{"compound": "copper nickel fluoride Cu2NiF4", "space_group": "#74", "method": "PBE+U", "average volume per atom [A^3/atom]": 12.8}
{"compound": "GeSi2P4", "space_group": "P21/m", "method": "PBEsol", "density [g/cm^3]": 2.748, "average nearest-neighbor distance [Å]": 2.259, "lattice parameter along the a axis [Å]": 9.633, "lattice constant b [Å]": 3.704, "length of lattice vector c [Å]": 9.818, "β (conventional cell) [degrees]": 119.4}
{"compound": "ordered PbZr0.5Ti0.5O3", "space_group": "#107", "method": "PBEsol", "average volume per atom [A^3/atom]": 13.3}
{"compound": "β′-AgZn", "space_group": "Pm-3m", "method": "PBE+D3(BJ)", "bulk modulus B [GPa]": 111}